compound  space group  case  method  computed band gap [eV]  measured
RhCu8  I4/mmm, tetragonal  -  HSE06  0.00  -
CdAlSbTe  R3m  -  evGW0@r2SCAN  2.00  -
BeLiVO4  I-4, tetragonal  +0.75% biaxial strain parallel to (100)  optB88-vdW  3.48  -
SrMgSb  I4/mmm, tetragonal  P = 4 GPa  r²SCAN  0.00  -
NaLiSc2Se4  I-4  -  r²SCAN  2.78  -
NaSrSb  F-43m  -  r2SCANh  2.43  -
LaPt2Mg2  P4/mmm, tetragonal  -  r²SCAN  0.00  -
NaAlSe2  C2/c, monoclinic  -  HSE06  3.58  -
YGaTe3  Cmc21, orthorhombic  -  HSE06+D3(BJ)  0.98  -
LaAuSO2  P21, monoclinic  (001)-plane biaxial strain: -3.6%, cell clamped out of plane  evGW0@r2SCAN  3.09  -
SiC  C2/m  -2.4% uniaxial strain along [100]  OFR2  0.30  unstrained SiC (6H, P63mc): band gap 3.03 eV
TiHfCN  Pmm2, orthorhombic  with the lattice vectors of TiNbCN  r2SCAN+SOC  0.00  -